According to DFT (PBE), Br3 Cs2 I3 Sn1 (Fmm2, no. 42) (+2.25% biaxial strain parallel to (001), zero out-of-plane strain) has an energy relative to the unstrained cell of 1.823 meV/atom and a mean in-plane stress, positive in tension of 0.297 GPa.
At the Stillinger-Weber (force field) level, CdZnSSe (Pmm2) shows a volume of 23.7 Å³ per atom.
At the PBE0@PBE level, Br1 I2 Na3 (P-3m1, no. 164) (under biaxial strain of +3% in the (0001) plane) shows a calculated band gap of 5.08 eV.
According to DFT (PBE), Co4 Fe2 In1 Si1 (R-3m, no. 166) has a largest spin moment on one atom of 2.837 μB.
According to r2SCAN meta-GGA, Si5C4Ge (R3m) (at 12 GPa) (remark: doubtful: the cell's symmetry or starting geometry may have kept it from a lower structure) has a density of states within about 0.2 eV of the Fermi level of 0.171 states/eV per atom.
According to DFT (PBE), O4 Sc1 Ta1 (P-4m2, no. 115) has a volume of 10.7 Å³ per atom.
According to MACE-MPA-0 (machine-learned potential), Zr2TiSiO8 (Cmm2) has a volume of 11.2 Å³ per atom.
At the PET-OMAD-S (machine-learned potential) level, GeHfCSn (P3m1) shows a volume of 19.2 Å³ per atom.